Calculated properties

Within r2SCAN+rVV10, TaWSe4 in P-6m2 is found to have a mean Bader basin volume V_Bader of Ta of 13.6 Å3, a mean Bader basin volume V_Bader of W of 14.7 Å3 and a mean Bader basin volume V_Bader of Se of 25.2 Å3. La3Pd7P4 in C2/m was studied in DFT-r2SCAN, where its P 3p electron count per atom (filled states) equals 3.7 and its occupied P 3p band centre relative to EF equals -3.62 eV.